When TiMnNa₂S₄ (P2/m, no. 10) (element: Mn) is calculated with r²SCAN+U+V, the average linear-response Hubbard U (r2SCAN) is 5.42 eV and the mean linear-response V (metal–ligand, r2SCAN) is 0.39 eV.